Calculated properties

formula, space group, case, method, remark, result, observed
Be2Si2C3, P42/nmc, -, DFT (r2SCAN), -, formation energy -0.16 eV per atom, -
ordered CdSe0.8S0.2, P3m1, -, r²SCAN+rVV10, -, volume 27.7 Å³ per atom, -
(114) Ti3PbO7 surface, I-4m2, -, DFT (r2SCAN), -, surface energy 0.78 J/m², -
BeCaGe, P4/nmm, -, DFT (r2SCAN), -, rise of the highest Raman-active line for 1% of linear compression 12.3 cm⁻¹, -
ScNiO3, P21/c, -, r²SCAN+U, -, magnetic moment 0.20 μB per atom, -
PtSbP, P213, -, r²SCANh, -, formation energy -0.63 eV per atom, -
TaInTl2S2, R3m, -, r²SCAN+rVV10, -, magnetic moment 0.00 μB per atom, -
GaBiBa4Sb2O12, P4/m, -, r²SCAN+rVV10, -, formation energy -2.38 eV per atom, -
(100) WYO3N surface, P41, -, DFT (r2SCAN), -, surface energy 1.38 J/m², -
ZnBe3Cu4, P4/mmm, -, DFT (r2SCAN), -, "spin polarisation of the current, negative for the minority spin 0.00 %; lowest plasma frequency of any direction 8.57 eV; highest plasma frequency of any direction 9.00 eV; resistivity times mean free path 7.3 10⁻¹⁶ Ω m²; resistivity times mean free path, along the best axis 7.0 10⁻¹⁶ Ω m²; resistivity times mean free path, along the worst axis 8.0 10⁻¹⁶ Ω m²", -
Bi6O6TeBr4, R-3m, -, hybrid DFT (HSE06), -, theoretical least direct gap 2.15 eV; density 7.38 g/cm³; energy above competing phases 140 meV/atom, -
Ga10ON8, P3m1, -, DFT (r2SCAN), -, magnetic moment 0.00 μB per atom, -
tin selenide, R-3m, -, r²SCAN+rVV10, -, theoretical band gap 0.16 eV, "SnSe (orthorhombic distorted rock salt): band gap 0.9 eV (300 K, indirect)"
BaSbAs, Pm, -, r²SCAN+rVV10, -, formation energy -0.91 eV per atom, -
AlMg2AgSe4, I-42m, -, "HSE06 with spin-orbit coupling where it matters, at 300 K", -, density-of-states mass of the holes in HSE06 4.11 mₑ, -
garnet-type Nd3Li3Te2O12, -, -, DFT (r2SCAN), -, formation energy -2.53 eV per atom, -
NbAlLi2O4, P63/mmc, -, DFT (r2SCAN), -, theoretical band gap 2.33 eV, -
Pb2Li7, P-3m1, -, DFT (r2SCAN), -, contrast of the reflectance between polarisations at 532 nm 12 points, -
In2SrP2, P63/mmc, -, hybrid DFT (HSE06), -, theoretical band gap 1.02 eV, -
CdZnSb3As, P41, (104) surface, DFT (r2SCAN), may be polar, surface energy 0.44 J/m², -
Be4RuSi, F-43m, -, DFT (r2SCAN), -, density 5.11 g/cm³; energy above competing phases -66 meV/atom; cohesive energy 4.75 eV/atom, -
silicon monotelluride, R3m, -, r²SCAN+rVV10, -, density 5.22 g/cm³; energy above competing phases 316 meV/atom; cohesive energy 3.43 eV/atom; states at Fermi level 0.03 per eV per atom, -
IrOsBaB2, I-4m2, "gap: HSE06, wavelength: 248, period: 100, width: 30, height: 200", "r²SCAN, with independent particles", -, film's refractive index n at 248 nm 2.66; film's extinction coefficient k at 248 nm 1.63, -
ordered AgCdGa0.75Al0.25Te1.5Se1.5, P2, -, DFT (r2SCAN), -, theoretical least direct gap 0.87 eV, -
Mo3KTe3, P63/m, -, r²SCAN+rVV10, -, density 6.39 g/cm³; energy above competing phases -78 meV/atom; cohesive energy 4.35 eV/atom, -
CuLiCl4, P21/c, -, perturbation theory (r²SCAN+U), -, "electronic permittivity, as AMSET was given it 6.1", -
Nb3IrGa2O12, P21/c, -, DFT (r2SCAN), without LO-TO splitting, highest zone-center phonon 830 cm⁻¹, -
Be2Mn3Ge3, Cmcm, -, DFT (r2SCAN), -, density 6.18 g/cm³; cohesive energy 3.52 eV/atom; states at Fermi level 0.37 per eV per atom, -
TaLuB4, P6/mmm, -, DFT (r2SCAN), -, formation energy -0.86 eV per atom, -
(100) Fe4ThSb12 surface, Im-3, no spin, DFT (r2SCAN), may be polar, surface energy 0.96 J/m², -
Li3Hg, Pm-3m, (221) surface, DFT (r2SCAN), -, surface energy 0.55 J/m², -
Ag2SrSiSe4, Ama2, -, DFT (r2SCAN), -, volume 24.9 Å³ per atom, -